Simulation summary

r²SCAN+rVV10 + spin-orbit coupling gives an adatom of Au on free-standing monolayer PdS2 (pentagonal) (remark: such values missed their lab check) a (0/+) defect level above the top of the valence band of -0.22 eV, a donor ionization energy (0/+) of 1.64 eV, a Fermi-level position of the +1/0 charge-state transition, with the vacuum level as zero of -5.97 eV, an acceptor ionization energy (-/0) of 1.06 eV, a (-/0) defect level below the bottom of the conduction band of 0.35 eV and a Fermi-level position of the 0/-1 charge-state transition, with the vacuum level as zero of -4.68 eV. HSE06 gives the complex formed by a silicon atom occupying a zinc lattice site and a zinc vacancy in B4 zinc monoxide (in its lowest form at each charge) (remark: not checked against measurements) a (0/+) defect level above the top of the valence band of 0.57 eV, a d(ET − EV)/dp, +1/0 level of -17 meV/GPa and a pressure coefficient of EC − ε(+1/0) of 33 meV/GPa. DD-r²SCAN predicts that an aluminum-vacancy complex in diamond cubic elemental silicon (net spin 0 μB at charge +1 and 1 μB at charge 0) has a (0/+) defect level above the top of the valence band of 0.18 eV and a donor ionization energy (0/+) of 0.97 eV. HISS gives a selenium atom occupying an oxygen lattice site in monoclinic hafnium(IV) oxide (on the O site with 3 Hf neighbours at a mean 2.08 Å, net spin 0 μB at charge +6 and 1 μB at charge +5, in a metastable form at charge +5) (remark: it has rearranged away from the named sites; one charge is never the lowest (negative U); an unsure charge correction; this method missed its lab check) a (5+/6+) defect level above the top of the valence band of 2.48 eV and a (5+/6+) defect level below the bottom of the conduction band of 4.10 eV. r²SCAN with HSE06 band edges gives manganese in an interstitial position in anatase titanium(IV) oxide (No. 141) (remark: a lower state may be missing; less sure for a partly filled d or f shell; the host's gap is unsure) a (3+/4+) defect level above the top of the valence band of 1.63 eV, a (3+/4+) defect level below the bottom of the conduction band of 2.00 eV, a (2+/3+) defect level above the top of the valence band of 3.42 eV and a (2+/3+) defect level below the bottom of the conduction band of 0.21 eV. r2SCAN gives a nickel atom occupying a zinc lattice site in zinc-blende ZnSe (No. 216) (net spin 2 μB at charge 0 and 1 μB at charge -1) (remark: this method missed its lab check) an acceptor ionization energy (-/0) of 1.51 eV and a (-/0) defect level below the bottom of the conduction band of 0.36 eV. Experimentally, ZnSe (F-43m) has a defect level above the valence band of 1.85 eV (for Ni, single acceptor (0/-)). r²SCAN with HSE06 band edges gives a gadolinium atom occupying a niobium lattice site in B-diniobium pentoxide (No. 15) (remark: the host's gap is unsure; the carriers probably lie mostly on the host's atoms; 4f levels left out) a (2-/0) defect level above the top of the valence band of 1.13 eV and a (2-/0) defect level below the bottom of the conduction band of 2.93 eV. DD-RSH-CAM gives tantalum in an interstitial position in ferroelectric lithium metaniobate (No. 161) (remark: a lower state may be missing; spin-orbit coupling matters here, and is left out; less sure for a partly filled d or f shell; an unsure finite-size correction; the guest may have taken a host atom's site; this method missed its lab check) a (4+/5+) defect level above the top of the valence band of 4.81 eV and a (4+/5+) defect level below the bottom of the conduction band of 1.49 eV.